Computed values

With RPBE ΔSCF on r2SCAN+rVV10 geometries, we obtain for a surface Ru atom (bonded to 4 H and 9 Ru; 0.1 Å above the adsorbate-free surface's top heavy atom) beside intact adsorbed SO2 on Ru(0001) with 1 ML of H in fcc sites (θ = 0.99 nm⁻²) (remark: a bond of the surface opens) a Ru 3d5/2 core-level binding energy relative to EF (calibrated against one experimental peak) of 279.97 eV and a Ru 3d5/2 relative binding energy (substrate line set to zero) of -0.03 eV.